[r²SCAN+rVV10] amorphous SiO2 with 4.1 OH per nm², reaction O-H* + HfI4 → O-HfI3* + HI at a full inhibitor layer of bis(dimethylamino)dimethylsilane (bound by SiMe2(NMe2)2 + H* → SiC4H12N* + C2H7N; 2.1 per nm²), 1.45 nm² cell (remark: one patch of a glass that a learned potential made; the slab has a lower form): reacting H-I distance at the transition state = 1.80 Å, reacting Hf-O distance at the transition state = 2.04 Å, reacting O-H distance at the transition state (shortest of 3) = 1.01 Å, reacting O-H distance at the transition state (longest of 3) = 1.58 Å, reacting Hf-I distance at the transition state = 2.94 Å
[r²SCAN+rVV10] a-HfO2 with an OH site density of 6.7 sites/nm², reaction O-H* + HfI4 → O-HfI3* + HI at a full inhibitor layer of acetylacetone (enol) (bound by Hacac + OH* → C5H7O2* + H2O; 3.3 per nm²), less one molecule per cell,, 1.19 nm² cell (remark: an unconfirmed saddle; one patch of a glass that a learned potential made): reacting H-I distance at the transition state = 1.68 Å, reacting Hf-O distance at the transition state = 1.90 Å, reacting O-H distance at the transition state = 1.80 Å, reacting Hf-I distance at the transition state = 3.28 Å